- TaNi4B2 in Cmmm: r²SCAN cohesive energy with spin-orbit coupling 5.84 eV/atom
- Na2Hf(BO3)2 in R-3: r²SCAN cohesive energy with spin-orbit coupling 6.25 eV/atom
- Hf₄CuC₂S in P6̄m2: r²SCAN cohesive energy with spin-orbit coupling 6.74 eV/atom
- ordered Mg₀.₅Zn₀.₅WN₂ in P3̄m1: r²SCAN cohesive energy with spin-orbit coupling 5.42 eV/atom
- Rb₂MgHf₂O₆ in R3̄: r²SCAN cohesive energy with spin-orbit coupling 5.95 eV/atom
- Ca₂RhTaO₆ in P2₁/c: r²SCAN cohesive energy with spin-orbit coupling 6.15 eV/atom
- YCuHfS4 in Imma: r²SCAN cohesive energy with spin-orbit coupling 5.35 eV/atom
- Ca₂OsH₆ in Fm3̄m: r²SCAN cohesive energy with spin-orbit coupling 3.59 eV/atom
- OsBe3 in I4/mmm: r²SCAN cohesive energy with spin-orbit coupling 5.11 eV/atom
- C₉H₁₄N₂O₄Pt in P1̄: r2SCAN+rVV10 cohesive energy with spin-orbit coupling 4.66 eV/atom
- C₁₃H₂₁Cl₂Ir in P1̄: r2SCAN+rVV10 cohesive energy with spin-orbit coupling 4.46 eV/atom
- OsO₃F₂ in P2₁/c: r2SCAN+rVV10 cohesive energy with spin-orbit coupling 4.45 eV/atom